DFT results

- ordered NbAs0.5P0.5 (Cm, no. 8): PBEsol isotropic shear modulus μ (Hill approximation) 103.8 GPa, aggregate Young's modulus Y (VRH) 263.1 GPa, νH 0.268, longitudinal sound velocity vl (polycrystalline) 6.643 km s⁻¹, vt (polycrystal) 3.742 km s⁻¹, θD from elastic constants 488.4 K
- KBaAs (potassium barium arsenide) (F-43m, no. 216): PBEsol isotropic shear modulus μ (Hill approximation) 11.46 GPa, aggregate Young's modulus Y (VRH) 29.74 GPa, C11 45.63 GPa, C12 13.93 GPa, C44 9.21 GPa
- AuAlSiSe4 (I-4, no. 82): PET-OMat-S (machine-learned potential) isotropic shear modulus μ (Hill approximation) 17.08 GPa, aggregate Young's modulus Y (VRH) 44.11 GPa, C11 48.72 GPa, C12 22.27 GPa, C13 31.41 GPa, C33 52.60 GPa
- Cd2ZnSeTe2 (Cm, no. 8): PET-MAD-S 1.6 (machine-learned potential) isotropic shear modulus μ (Hill approximation) 17.05 GPa, aggregate Young's modulus Y (VRH) 45.24 GPa, νH 0.327, longitudinal sound velocity vl (polycrystalline) 3.431 km s⁻¹, vt (polycrystal) 1.740 km s⁻¹, θD from elastic constants 185.5 K
- Sc3Zn2Ga intermetallic (P-3m1, no. 164): PET-OMat-S (machine-learned potential) isotropic shear modulus μ (Hill approximation) 40.36 GPa, aggregate Young's modulus Y (VRH) 102.8 GPa, C11 153.2 GPa, C12 46.66 GPa, C13 28.12 GPa, C33 169.6 GPa
- Hg6S5Se (P3m1, no. 156): PET-MAD-S 1.6 (machine-learned potential) isotropic shear modulus μ (Hill approximation) 12.47 GPa, aggregate Young's modulus Y (VRH) 34.64 GPa, C11 70.14 GPa, C12 47.02 GPa, C13 38.87 GPa, C33 80.98 GPa
- ordered GaP0.6As0.2Sb0.2 (R3m, no. 160): PBEsol isotropic shear modulus μ (Hill approximation) 41.32 GPa, aggregate Young's modulus Y (VRH) 103.9 GPa, C11 130.4 GPa, C12 45.80 GPa, C13 35.38 GPa, C33 146.7 GPa
- Ti2VC2Si (P-6m2, no. 187): PET-MAD-S 1.6 (machine-learned potential) isotropic shear modulus μ (Hill approximation) 116.3 GPa, aggregate Young's modulus Y (VRH) 287.5 GPa, C11 318.2 GPa, C12 96.25 GPa, C13 137.3 GPa, C33 256.9 GPa
- ordered Hg0.375Zn0.625S (P3m1, no. 156): PET-OMat-S (machine-learned potential) isotropic shear modulus μ (Hill approximation) 24.51 GPa, aggregate Young's modulus Y (VRH) 64.61 GPa, C11 88.39 GPa, C12 43.97 GPa, C13 38.54 GPa, C33 116.9 GPa
- La3Y3Zn3AlIn2 (Imm2, no. 44): MACE-MPA-0 (machine-learned potential) isotropic shear modulus μ (Hill approximation) 24.95 GPa, aggregate Young's modulus Y (VRH) 64.49 GPa, νH 0.292, longitudinal sound velocity vl (polycrystalline) 3.781 km s⁻¹, vt (polycrystal) 2.048 km s⁻¹, θD from elastic constants 228.4 K
- SrGaScS4 (strontium gallium scandium sulfide) (P4/nbm, no. 125): PBEsol isotropic shear modulus μ (Hill approximation) 17.76 GPa, aggregate Young's modulus Y (VRH) 45.90 GPa, C11 61.05 GPa, C12 15.92 GPa, C13 18.55 GPa
- CoAg5 (Cmmm): PET-OMat-S (machine-learned potential) (remark: not the ground state) isotropic shear modulus μ (Hill approximation) 24.82 GPa, aggregate Young's modulus Y (VRH) 68.70 GPa, νH 0.384, longitudinal sound velocity vl (polycrystalline) 3.659 km s⁻¹, vt (polycrystal) 1.588 km s⁻¹, θD from elastic constants 208.4 K
- MgYPdAu (F-43m): PET-OMAD-S (machine-learned potential) isotropic shear modulus μ (Hill approximation) 20.63 GPa, aggregate Young's modulus Y (VRH) 57.57 GPa, C11 121.0 GPa, C12 77.29 GPa, C44 19.83 GPa, νH 0.396
- La4SnP (P4/mmm): PET-MAD-S 1.6 (machine-learned potential) isotropic shear modulus μ (Hill approximation) 9.13 GPa, aggregate Young's modulus Y (VRH) 25.90 GPa, C11 69.50 GPa, C12 52.42 GPa, C13 39.67 GPa, C33 76.66 GPa
- CsKTe (cesium potassium telluride) (F-43m, no. 216): PBEsol isotropic shear modulus μ (Hill approximation) 4.48 GPa, aggregate Young's modulus Y (VRH) 12.03 GPa, C11 20.55 GPa, C12 8.85 GPa, C44 3.74 GPa
- In2GaAlSbP3 (Pm): PET-OMAD-S (machine-learned potential) isotropic shear modulus μ (Hill approximation) 30.61 GPa, aggregate Young's modulus Y (VRH) 79.20 GPa, highest Gamma-point phonon wavenumber of the calculated cell 395.2 cm-1, alloy formation enthalpy from the Pm parent compounds Ga3AlSbP3 and In3AlSbP3 -19.40 meV per atom, νH 0.294, HV (empirical estimate) 4.622 GPa
- Li4Zn4As3P (Cm): MACE-MPA-0+D3(BJ) (machine-learned potential) isotropic shear modulus μ (Hill approximation) 28.40 GPa, aggregate Young's modulus Y (VRH) 75.23 GPa, highest Gamma-point phonon wavenumber of the calculated cell 322.3 cm-1, alloy formation enthalpy from the P63mc parent compounds LiZnAs and LiZnP 2.725 meV per atom, νH 0.325, longitudinal sound velocity vl (polycrystalline) 4.800 km s⁻¹
- In2Al3P4Sb (Cm): MACE-MPA-0 (machine-learned potential) isotropic shear modulus μ (Hill approximation) 33.66 GPa, aggregate Young's modulus Y (VRH) 88.12 GPa, νH 0.309, HV (empirical estimate) 5.083 GPa, longitudinal sound velocity vl (polycrystalline) 5.663 km s⁻¹, vt (polycrystal) 2.978 km s⁻¹
- Nb3W4Mo intermetallic (P4/mmm, no. 123): PET-OMat-S (machine-learned potential) isotropic shear modulus μ (Hill approximation) 78.85 GPa, aggregate Young's modulus Y (VRH) 213.1 GPa, C11 382.5 GPa, C12 170.1 GPa, C13 168.4 GPa, C33 375.8 GPa
- SrMg5 intermetallic (P6/mmm, no. 191): PET-OMat-S (machine-learned potential) isotropic shear modulus μ (Hill approximation) 17.95 GPa, aggregate Young's modulus Y (VRH) 44.71 GPa, C11 52.45 GPa, C12 20.11 GPa, C13 15.16 GPa, C33 57.51 GPa
- Zr3PtCu2Al3 (P-62m): MACE-MPA-0 (machine-learned potential) isotropic shear modulus μ (Hill approximation) 54.58 GPa, aggregate Young's modulus Y (VRH) 141.3 GPa, C11 172.7 GPa, C12 69.43 GPa, C13 95.67 GPa, C33 169.2 GPa
- Ba2SrO3 (barium strontium oxide) (Immm, no. 71): BEEF-vdW isotropic shear modulus μ (Hill approximation) 39.85 GPa, aggregate Young's modulus Y (VRH) 100.4 GPa, νH 0.260, longitudinal sound velocity vl (polycrystalline) 4.720 km s⁻¹, vt (polycrystal) 2.688 km s⁻¹
- BaCd2O3 (barium cadmium oxide) (Immm, no. 71): MACE-MPA-0 (machine-learned potential) isotropic shear modulus μ (Hill approximation) 30.64 GPa, aggregate Young's modulus Y (VRH) 82.80 GPa, νH 0.351, longitudinal sound velocity vl (polycrystalline) 4.376 km s⁻¹, vt (polycrystal) 2.095 km s⁻¹, θD from elastic constants 276.8 K
- K2RbIrH6 (potassium rubidium iridium hydride) (Fm-3m, no. 225): PBEsol isotropic shear modulus μ (Hill approximation) 13.95 GPa, aggregate Young's modulus Y (VRH) 35.81 GPa, C11 62.35 GPa, C12 10.23 GPa, C44 8.93 GPa, highest Gamma-point phonon wavenumber of the calculated cell 2131 cm-1